We ran DFT-r2SCAN on Hf2ZrN4 (space group Fd-3m) (carriers: electrons, per-atom: 0.05) and found that its r2SCAN superconducting transition temperature at a doping of 0.05 electrons per atom is 0.0 K, its r2SCAN superconducting transition temperature from anisotropic theory with 0.05 added electrons per atom is 0.0 K, its r2SCAN electron-phonon coupling constant λ at a doping of 0.05 electrons per atom is 0.22 and its logarithmic average phonon frequency ω_log at a doping of 0.05 electrons per atom in r2SCAN is 36.9 meV.

We ran DFT-r2SCAN on c-zirconium(IV) nitride (carriers: electrons, per-atom: 0.05) and found that its r2SCAN superconducting transition temperature at a doping of 0.05 electrons per atom is 5.3 K, its r2SCAN superconducting transition temperature from anisotropic theory with 0.05 added electrons per atom is 5.2 K, its r2SCAN electron-phonon coupling constant λ at a doping of 0.05 electrons per atom is 0.59 and its logarithmic average phonon frequency ω_log at a doping of 0.05 electrons per atom in r2SCAN is 23.7 meV.